We ran ωB97M-V with measured sublimation enthalpies on the reaction RhCp(CO)2(g) + 15/2 H2(g) → Rh(s) + 2 CO(g) + 5 CH4(g) (remark: this method missed its lab check) and found that its reaction enthalpy at 298 K is -5.24 eV. We ran ωB97M-V//r2SCAN+rVV10 on the reaction EtSH → SEt* + H* (by S-H scission; EtSH = ethanethiol) on amorphous HfO<sub>2</sub> with 6.7 OH per 100 Å² of surface (in-plane cell area 1.19 nm²) (remark: not checked against measurements; one patch of a glass that a learned potential made; other bonds change too) and found that its adsorbed-product state energy with respect to the isolated reactants (with annealing of the surface) is -0.87 eV. When HfCp2Me2 adsorbed on bare Mo(110) (coverage 0.89 per nm², reacted: split into HfC11H13 (on Mo) and CH3 (on Mo), 1 Hf-C and 1 C-H bonds opened and 1 Hf-H bond formed) is calculated with vdW-DF2 (remark: the same calculation in r2SCAN+rVV10 missed its lab check; other products may be lower), the reaction energy for chemisorption from the gas, with reaction at the surface (negative = exothermic) is -1.51 eV. When the vacancy-C pair (VN–CN) in beta-Si<sub>3</sub>N<sub>4</sub> (P6<sub>3</sub>/m) (charge +1, spin 1/2, on the N site with 3 Si at a mean 1.74 Å and the N site with 3 Si at a mean 1.74 Å, about C1 symmetry, nucleus: Si with 4 N at 1.72 to 1.75 Å, 4.47 Å from the atom with the most spin) is calculated with r2SCAN on HSE06 geometries (remark: this charge is never the stable one; the isotropic part lacks core polarization), the isotropic part of the ²⁹Si hyperfine tensor is -7.23 MHz and the ²⁹Si anisotropic HFCC A<sub>aniso</sub> (A∥ = A<sub>iso</sub> + 2A_aniso) is -0.80 MHz. When the reaction O-H* + O-GaEt2* → (O)2GaEt* + C2H6 (later ligand exchange; following O-H* + GaEt3 → O-GaEt2* + C2H6; the grafted Ga is bonded to one O and one OH of the surface) on (010)-oriented β-Ga<sub>2</sub>O<sub>3</sub> with a hydroxylated surface, 5.8 terminal and 5.8 bridge-bonded OH per nm² (in-plane supercell area 1.37 nm²) is calculated with HSE06-D3(BJ)//r2SCAN+rVV10 (remark: not checked against measurements), the E<sub>rxn</sub> to fully separated products is -0.18 eV, the ΔE<sub>r</sub> at the best site identified, products at infinite separation is -0.33 eV, the surface reaction energy excluding product desorption is -0.57 eV and the energy required to desorb the gaseous product is 0.39 eV. When a C atom (in C5H13O2Si; bonded to 3 H and O; one of 2 alike) of the adsorbed product of the step O-H* + Si(nPr)(OMe)3 → O-Si(nPr)(OMe)2* + MeOH on α-cristobalite SiO<sub>2</sub> (101) with silanol number α<sub>OH</sub> = 4.9 nm⁻² (single silanols) (adsorbate coverage of 0.61 per nm²) is calculated with r2SCAN ΔSCF on r2SCAN+rVV10 geometries (remark: its lab check passed, but had no case like this; the product may have lower forms), the C 1s core ionization energy (relative to the vacuum level of the surface with no adsorbate, calibrated using one experimental peak) is 292.29 eV. When the gas-phase reaction GeMe3(O2CH) → GeHMe3 + CO2 is calculated with transition-state theory on r2SCAN-D4//PBE0-D3(BJ) (remark: not checked against measurements), the decadic logarithm of k∞ in s⁻¹ at a temperature of 200 °C is -6.7, the decadic logarithm of k∞ in s⁻¹ at a temperature of 300 °C is -3.2 and the decadic logarithm of k∞ in s⁻¹ at a temperature of 400 °C is -0.8. We ran ωB97M-V//r2SCAN+rVV10 on the reaction O-H* + HfCl4 → O-HfCl3* + HCl on amorphous TiO2 with 4.1 OH per nm² (1.46 nm² cell) (remark: r2SCAN+rVV10 missed its lab check on barriers; one patch of a glass that a learned potential made) and found that its energy barrier with respect to the adsorbed state is 0.78 eV and its transition-state energy relative to the separated reactants is -1.44 eV.